compound  space group  system  functional  remark  surface energy σ [J m⁻²]
TiPtGe2(010) surface  Pmc2_1, #26  12.9 Å film  DFT (PBEsol)  -  1.54
SnNi2Se3(0001) surface  P-3m1, #164  10.1 Å film  MACE-MPA-0 (machine-learned potential)  -  0.21
Li4UO5(110) surface  I4/m, #87  9.5 Å film  PET-OMat-S (machine-learned potential)  -  0.45
IrRh2  I41/amd  (001) surface, 11.4 Å film  DFT (PBEsol)  -  3.15
Ta2Mo3  R-3m  (0001) surface, 18.5 Å film  HSE06 hybrid DFT  doubtful: it includes the strain energy of another functional's geometry  3.86
TlInSe(100) surface  C2/m, #12  10.8 Å film  PET-OMat-S (machine-learned potential)  -  0.13
Au2GeSb(11-20) surface  R-3m, #166  5.9 Å film  r2SCAN meta-GGA  -  0.62
TaFe(110) surface  Pm-3m, #221  10.7 Å film  DFT-LDA  -  2.59
Co2PdSi2(100) surface  P4/mbm, #127  13.2 Å film  r2SCAN+rVV10  doubtful: the cells may be in different spin or electronic states, so their differences needn't come from the stated change  2.67
SrMn2F6(10-11) surface  P-31m, #162  14.0 Å film  HSE06 hybrid DFT  -  0.41
Sc5RhAg4  P4/mmm  (101) surface, 6.5 Å film  MACE-MPA-0 (machine-learned potential)  -  1.23
HfNb2MoC4(010) surface  C2/m, #12  7.9 Å film  DFT (PBEsol)  -  3.28